At the HSE12s level, AlTe2 (P-1) shows a calculated energy gap of 0.9 eV.
At the PBEsol+DMFT level, MnCo2Ni8 (C2/m) shows a calculated energy gap of 0.0 eV.
According to v2-sregTM, MgPd4Sb3Sr2 (No. 115) has a calculated energy gap of 0.0 eV.
According to HSE12s, CeFeGa2 (No. 63) (remark: doubtful: it relaxed to a cell whose proportions differ from the given one's by over 8%) has a calculated energy gap of 0.0 eV.